DFT (r2SCAN) predicts that F_Si in vanadium disilicide in P6222, hexagonal (remark: not checked against measurements) has a formation energy relative to that of F's most stable site (extreme V-rich limit, where a native defect costs no energy) of 0.00 eV, a formation energy relative to that of F's most stable site (extreme Si-rich limit, where a native defect costs no energy) of 2.84 eV and a formation energy relative to that of F's most stable site (chemical potentials midway between their two extremes) of 0.21 eV.
DFT (r2SCAN) gives an In atom (bonded to 6 O; 3.84 Å from the defect) at an O vacancy holding one H (charge -1; as H on metal; the missing O was bonded to 1 In, 2 Ga and 1 Zn; nearest metals Ga at 1.8 Å, In at 2.0 Å, In at 2.2 Å, Zn at 2.5 Å and In at 3.2 Å) in non-crystalline In–Ga–Zn oxide with [In]:[Ga]:[Zn] = 1:2:1 (remark: not checked against measurements; a learned potential made the glass; the structure isn't a minimum in HSE06; metals trap two of the electrons, and in HSE06 such forms are almost never as stable as charge +1; without the cell's charged background, about 0.2 eV higher per unit of positive charge; with the core hole its sign may differ) an initial-state In 1s binding-energy shift (relative to its element's mean in the defect-free film) of -0.44 eV and an initial-state In 1s binding-energy shift (relative to the same atom without the defect) of 0.02 eV.
r2SCAN on r2SCAN+rVV10 geometries predicts that a surface O atom (bonded to Al, and to Ti of the adsorbate; 0.4 Å above the adsorbate-free surface's top heavy atom) beside intact adsorbed TiCl4 on amorphous Al2O3 with a surface fluorine density of 7.2 nm⁻² (θ = 0.90 nm⁻²) (remark: one small patch, and a learned potential made the glass; the surface is metastable, as it has a lower form; partly dissociated, with a bond stretched by over 18%; a bond of the surface opens) has a Bader charge of O (ground state) of -1.23 e and a Bader charge of O (with the core hole, counting its charge) of -0.76 e.
DFT (r2SCAN) gives F on O's site in amorphous InGaZnO4 (at an O site originally bonded to In at 2.06 Å, Zn at 2.16 Å, In at 2.21 Å, In at 2.24 Å, Fermi level at the conduction band minimum, against ½F2 and ½O2) (remark: a learned potential made the glass; not checked against measurements; one site in one model; in a larger cell the conduction band may take its electrons; includes a lasting rearrangement of the glass) a formation energy (charge -1) of 1.94 eV.
r2SCAN+rVV10 predicts that SiCl4/AlN(10-10), clean surface (coverage 1.08 per nm², reacted: split into SiCl3 (on Al and N) and Cl (on Al), 1 Si-Cl bond opened) (remark: not checked against measurements; other products may be lower) has a reactive adsorption energy from the gas (negative if exothermic) of -3.58 eV.
rev-vdW-DF2 predicts that the reaction NH3* + F* → NH2* + HF* on Si-terminated NiSi2(111) (remark: not checked against measurements) has a reaction energy (each species adsorbed separately) of 1.34 eV.
ωB97M-V//ωB97X-D3(BJ) gives the gas-phase dissociation InCl(AsH3)⁻ → In(AsH3)⁻ + Cl (remark: not checked against measurements) a dissociation energy at 0 K of 4.64 eV.
r2SCAN + one-dimensional multiphonon theory with HSE06 coupling gives V_Hf in monoclinic hafnium oxide (net magnetization 1 μB (q = -1), 0 μB (q = -2), metastable geometry for q = -2) (remark: one charge is never the lowest (negative U); one vibration describes it poorly; depends on where the coupling is taken; such values missed their lab check badly, and real capture can be far faster) a direct multiphonon capture cross-section at 300 K (electron capture at charge -1) of 8.8e-20 cm².
rev-vdW-DF2 predicts that Al(C2H5)F2 on the γ-TiAl(110) surface terminated by Al has a shortest bond from adsorbate Al to surface Al of 2.81 Å, a shortest bond from adsorbate Al to surface Ti of 2.86 Å, a shortest bond from adsorbate F to surface Al of 1.87 Å, a Al-C bond length within the adsorbate of 1.97 Å, a C-C bond length within the adsorbate of 1.53 Å and a Al-F bond length within the adsorbate of 1.86 Å.
DFT-PBEsol predicts that Al–Ga co-doped polar o-phase Hf0.5Zr0.5O2 (Pca2_1) with Al on 3.12% and Ga on 3.12% of cation sites, compensated by vacancies on 1.56% of O sites (fully relaxed at zero stress, one Hf15Zr15AlGaO63 special quasirandom structure, uniform switching path that exchanges the polar and spacer layers) (remark: not checked against measurements) has a switching barrier of 43.9 meV per formula unit, an energy of the reversed state relative to the start, with the dopants left in place of 23.6 meV per formula unit and a spontaneous polarization (half the charge switched along c) of 45.8 μC/cm².
ωB97M-V//ωB97X-D3(BJ) predicts that the gas-phase dissociative ionization e⁻ + Ge(OH)(OiPr) → Ge(OiPr) + OH⁺ + 2 e⁻ (remark: not checked against measurements) has a thermochemical threshold energy at 0 K of 17.48 eV.
DFT-PBEsol predicts that Pca2₁ ZrO2 with 12.5% Sn on the cation sites (fully relaxed Zr28Sn4O64 supercell, one special quasi-random structure) has a mean static permittivity (at fixed strain) of 26.4, a static permittivity along the long axis a (at fixed strain) of 21.4, a static permittivity along b (at fixed strain) of 28.2 and a static permittivity along the polar axis c (at fixed strain) of 29.6.
optB88-vdW//rev-vdW-DF2 predicts that acac adsorbed on Al-terminated θ-CuAl2(001) precovered with 10.9 O per nm² (1.83 nm² cell, acac: acetylacetonate) (remark: the same calculation in rev-vdW-DF2 missed its lab check on clean surfaces; the surface itself rearranges; the layer rearranges into a higher form than its reference, and a lower one may exist; an adsorbed state may be short-lived; the layer has a lower arrangement that the search missed) has a formation energy (against CH4(g), H2O(g) and H2(g)) of 1.75 eV.
scalar-relativistic PBE0 predicts that the Ag + La system (two neutral atoms in free space) (lowest-lying state found, unrestricted orbitals) (remark: unlike r2SCAN's) has a net number of unpaired spins (0.6 Å apart) of 4.
harmonic transition-state theory on r2SCAN+rVV10//rev-vdW-DF2 predicts that the reaction Al(C2H5)(Cp)* → Al(Cp)* + C2H5* on Al/Ni-terminated NiAl(110) (remark: the same calculation in rev-vdW-DF2 missed its lab check on barriers) has a log10 of the forward rate constant in s⁻¹ (200 °C) of 9.1, a log10 of the forward rate constant in s⁻¹ (300 °C) of 9.6, a log10 of the forward rate constant in s⁻¹ (400 °C) of 9.9 and a log10 of the backward rate constant in s⁻¹ (300 °C, per site at unit coverages) of 8.7.
PBEsol on HSE06 geometries gives a Mg_In-V_In pair in c-indium oxide (charge -1, spin 1/2, on the In site with 6 O at a mean 2.18 Å and the In site with 6 O at a mean 2.19 Å, about C1 symmetry, nucleus: In with 6 O at 2.14 to 2.42 Å, 3.28 Å from the atom with the most spin) (remark: the isotropic part lacks core polarization) an isotropic ¹¹⁵In hyperfine coupling a of -34.0 MHz and an axial ¹¹⁵In hyperfine coupling b (A∥ = a + 2b) of 0.81 MHz.